{"compound": "intergranular diffusion of Al along the Σ5 (001) twist grain boundary of fcc Cu", "method": "RPBE", "remark": "the same calculation in r2SCAN missed its lab check; may depend on the cell's width", "migration barrier of the pair of substitutional Al and a vacancy on Cu sites (along [-130]) [eV]": 0.30, "migration barrier of the Al interstitial or interstitialcy (along [310]) [eV]": 0.38, "migration barrier of the Al interstitial or interstitialcy (along [-130]) [eV]": 0.38}